With HISS, we obtain for V_O near the a-SiO2/a-InGaZnO4 interface, model 2 (1.8 Å into the amorphous SiO2 from interface 1, total charge 0, reaction: among the atoms of Si-Si + H2S, a step that breaks In-O, In-O, In-O, Zn-O, O-H, Si-S and S-H and forms Ga-O, In-O, In-O, In-O, In-O, In-S, Zn-S, Zn-O, O-H, Si-S and Si-H) (remark: one path at one site in one model; may include a change elsewhere in the stack; not checked against measurements) a final-state energy on the reaction path, measured from the unreacted neutral site and isolated H2S of -3.40 eV.